DFT results

Formula & Space group & Theory & N(E) within ~0.2 eV of EF [states/eV per atom] & Mean carrier speed at the Fermi energy [10⁵ m/s] \\
\hline
TiTaSi2 & Pmm2 & WC & 0.415 & 6.093 \\